1. Zr2Ti2Fe2As3 (P1): r2SCAN+rVV10 (remark: doubtful: it includes the strain energy of another functional's geometry) formation energy from the elements -0.72 eV/atom
2. LaMoN2 (R-3m, rhombohedral): RPA@r2SCAN (remark: doubtful: it includes the strain energy of another functional's geometry) formation energy from the elements -0.68 eV/atom
3. Ta4IrCu3Al4 (Amm2, orthorhombic), P = 10 GPa: DFT (LDA) density of states within about 0.4 eV of the Fermi energy 0.568 states/eV per atom
4. Ni2SbAsO8 (Imm2): DFT (LDA) density of states within about 0.4 eV of the Fermi energy 0.330 states/eV per atom, spin polarization around the Fermi energy -13.52 %, maximum atom-resolved spin moment 0.755 Bohr magnetons